First-principles data

When alpha-MnTe (at 300 kelvin) is calculated with r2SCAN+rVV10, the median free path ℓ of the phonons that carry heat is 6.7 nm, the median speed of heat-carrying phonons is 1.9 km s⁻¹ and the median lifetime of the phonons responsible for heat conduction is 3.2 ps.

When Se2F (space group P1) is calculated with r2SCAN+rVV10 and r2SCAN (remark: signs depend on the cell's orientation), the piezoelectric stress constant (e21) is -0.13 C/m2, the piezoelectric stress constant (e22) is -0.01 C/m2, the piezoelectric stress constant (e23) is -0.25 C/m2, the piezoelectric stress constant (e24) is 0.02 C/m2, the piezoelectric stress constant (e25) is -0.05 C/m2 and the piezoelectric stress constant (e26) is 0.00 C/m2.

When LaSbF8 (space group P21/m, no. 11) is calculated with DFT (r2SCAN), the vibrational Helmholtz energy A_vib at 50 K is 52 meV atom⁻¹, the vibrational Helmholtz energy A_vib at 100 K is 48 meV atom⁻¹, the vibrational Helmholtz energy A_vib at 200 K is 34 meV atom⁻¹, the vibrational Helmholtz energy A_vib at 298 K is 10 meV atom⁻¹, the vibrational Helmholtz energy A_vib at 600 K is -100 meV atom⁻¹ and the vibrational Helmholtz energy A_vib at 1000 K is -303 meV atom⁻¹.

We ran DFT (r2SCAN) on SrAl12O19 (space group P63mc, no. 186) (at 600 kelvin) and found that its cubic anharmonicity of the forces at classical thermal amplitudes as a percentage of the harmonic term is 16, its 4ph percentage of the scattering rate of heat-carrying modes is 9 and its coherences' conductivity κ_C as a percentage of total lattice thermal conductivity is 41.

When W7MoSe16 (space group P-6m2, no. 187) is calculated with r2SCAN+rVV10 and r2SCAN, the position of the strongest infrared absorption band is 248 cm⁻¹, the integrated intensity of the strongest infrared absorption band is 107 km/mol, the combined IR intensity of all vibrational modes is 323 km/mol and the wavenumber of the highest-lying longitudinal polar phonon is 334 cm⁻¹.

When p-type carriers in Na2TiF6 (space group P321, no. 150) is calculated with r2SCAN + SOC (remark: The holes are so heavy that they may hop rather than move in bands, which the calculation assumes), the S at carrier concentration 1e+18 cm⁻³ and T = 600 K is 897 uV/K, the S at carrier concentration 1e+19 cm⁻³ and T = 600 K is 699 uV/K, the S at carrier concentration 1e+20 cm⁻³ and T = 600 K is 500 uV/K and the S at carrier concentration 1e+21 cm⁻³ and T = 600 K is 302 uV/K.

When n-type conduction in RbCdAuS2 (space group Pcca, no. 54) is calculated with r2SCAN + SOC, the maximum power factor per unit relaxation time (PF/τ) at 300 K is 4.7 ×10¹⁰ W/(m K² s), the maximum power factor per unit relaxation time (PF/τ) at 600 K is 14 ×10¹⁰ W/(m K² s) and the maximum power factor per unit relaxation time (PF/τ) at 900 K is 25 ×10¹⁰ W/(m K² s).

When Au2HfTe3 (space group C2/m, no. 12) is calculated with HSE06 + SOC, the intrinsic electron or hole concentration at 600 K is 1.1e+17 cm^-3 and the intrinsic electron or hole concentration at 900 K is 2.4e+18 cm^-3.

When NiGaS2 (space group I212121, no. 24) (at 600 kelvin) is calculated with DFT (r2SCAN), the κ_ph is 1.8 W/(m·K), the isotopically pure lattice thermal conductivity is 1.8 W/(m·K), the κ_ph with boundary scattering for 100 nm grains is 1.4 W/(m·K), the thermal diffusivity due to phonons is 0.82 mm²/s, the C_V is 2.24 MJ/(m³ K) and the heat-capacity-weighted anharmonic linewidth-to-frequency ratio in percent is 4.3.

When KFeSe2 (space group C2/c, no. 15) (at 300 kelvin) is calculated with r2SCAN+rVV10, the median heat-carrier speed in the least thermally conductive direction is 1.1 km s⁻¹ and the median relaxation time τ of the heat carriers in the most thermally resistive direction is 6.2 ps.

We ran r2SCAN + SOC on p-type carriers in Ba2ZnN2 (space group I4/mmm, no. 139) (remark: The undoped crystal's own electrons and holes change the coefficient by 10 μV/K or more up to 10¹⁸ per cm³ at 600 K and up to 10¹⁹ at 900 K, and the second set's often at heavier doping and lower temperature too. Those values, of which some even have their sign reversed, hang on the gap, and on giving electrons and holes the same relaxation time. r2SCAN usually makes a gap too narrow. HSE06 gives these bands a gap of 1.21 eV) and found that its S at carrier concentration 1e+18 cm⁻³ and T = 300 K is 542 uV/K, its S at carrier concentration 1e+19 cm⁻³ and T = 300 K is 350 uV/K, its S at carrier concentration 1e+20 cm⁻³ and T = 300 K is 202 uV/K and its S at carrier concentration 1e+21 cm⁻³ and T = 300 K is 99 uV/K.

When K2LiBO3 (space group C2, no. 5) is calculated with DFT (r2SCAN), the constant-volume specific heat capacity at 298 K is 0.872 kJ/(kg K).

We ran HSE06 + SOC on holes in CdP2 (space group Pna21) and found that its S at carrier concentration 1e+18 cm⁻³ and T = 300 K is 508 uV/K, its S at carrier concentration 1e+19 cm⁻³ and T = 300 K is 314 uV/K, its S at carrier concentration 1e+20 cm⁻³ and T = 300 K is 149 uV/K and its S at carrier concentration 1e+21 cm⁻³ and T = 300 K is 80 uV/K.

When BaCu2GeSe4 (space group P3121) is calculated with r2SCAN+rVV10 and r2SCAN (remark: signs depend on the cell's orientation), the piezoelectric stress constant (e11) is 0.04 C/m2 and the piezoelectric stress constant (e14) is -0.02 C/m2.

When AgP15 (space group P-1) is calculated with r2SCAN and r2SCAN+rVV10, the wavenumber of the highest-lying longitudinal polar phonon is 474 cm⁻¹.

We ran DFT (r2SCAN) on Cs3MnH5 (space group I4/mcm, no. 140) and found that its rms displacement of Cs along c at 298 K is 0.182 angstrom, its root-mean-square displacement of cesium perpendicular to the c axis at 298 K is 0.183 angstrom, its rms displacement of Mn along c at 298 K is 0.143 angstrom, its root-mean-square displacement of manganese perpendicular to the c axis at 298 K is 0.164 angstrom, its rms displacement of H along c at 298 K is 0.244 angstrom and its root-mean-square displacement of hydrogen perpendicular to the c axis at 298 K is 0.249 angstrom.